[r2SCAN+rVV10] H2O2 on clean hexagonal La2O3(0001), coverage 0.83 per nm², reacted: split into 2 × OH (on La), 1 O-O bond opened (remark: other products may be lower): reactive adsorption energy E_ads vs. gas-phase adsorbate (more negative = stronger binding) = -1.84 eV
[rev-vdW-DF2] acetic acid adsorbed on bare tetragonal W2N(001), of the β-Mo2N type, coverage 0.68 per nm², reacted: split into C2H3O (on W) and OH (on W), 1 C-O bond opened (remark: the same calculation in r2SCAN+rVV10 missed its lab check; the surface is metastable, as it has a lower form; other products may be lower): reactive adsorption energy E_ads vs. gas-phase adsorbate (more negative = stronger binding) = -2.63 eV
[RPBE-D3//r2SCAN+rVV10] HBr adsorbed on AlN(10-10), with one NH2 on each top Al and one H on each top N, coverage 1.08 per nm², reacted: split into Br (unbound) and H (on N), 1 Br-H bond opened (remark: not checked against measurements; other products may be lower): reactive adsorption energy E_ads vs. gas-phase adsorbate (more negative = stronger binding) = -1.62 eV
[r2SCAN+rVV10] NF3 on an initially clean (10-10) surface of GaN, coverage 1.01 per nm², reacted: split into N2 (with N from the surface, on Ga) and 3 × F (on Ga), 3 F-N bonds opened (remark: not checked against measurements; other products may be lower): reactive adsorption energy E_ads vs. gas-phase adsorbate (more negative = stronger binding) = -9.82 eV
[ωB97M-V//r2SCAN+rVV10] SiBr4 adsorbed on bare monoclinic HfO2(-111), coverage 0.76 per nm², reacted: split into SiBr3 (on Hf and O) and Br (on Hf), 1 Br-Si bond opened (remark: not checked against measurements; other products may be lower): reactive adsorption energy E_ads vs. gas-phase adsorbate (more negative = stronger binding) = -3.35 eV
[ωB97M-V//r2SCAN+rVV10] WCl5 adsorbed on hydroxylated bixbyite Y2O3(111), with 3.1 bridging OH per nm², coverage 0.52 per nm², reacted: split into WCl4 (on O and Y) and Cl (on Y), 1 W-Cl bond opened (remark: not checked against measurements; other products may be lower): reactive adsorption energy E_ads vs. gas-phase adsorbate (more negative = stronger binding) = -5.15 eV
[HSE06-D3//r2SCAN+rVV10] HNMe2 adsorbed on zinc-blende ZnS(110), with one H2S for each top Zn, a third of them split into SH and H, coverage 0.82 per nm², reacted: C2H8N (with H from the surface, unbound) (remark: not checked against measurements; the surface is metastable, as it has a lower form; other products may be lower): reactive adsorption energy E_ads vs. gas-phase adsorbate (more negative = stronger binding) = -1.28 eV
[ωB97M-V//r2SCAN+rVV10] BCl3 adsorbed on bare diamond(100), with symmetric dimers (2×1), coverage 0.99 per nm², reacted: split into BCl2 (on C) and Cl (on C), 1 B-Cl bond opened (remark: the same calculation in r2SCAN+rVV10 missed its lab check; other products may be lower): reactive adsorption energy E_ads vs. gas-phase adsorbate (more negative = stronger binding) = -2.98 eV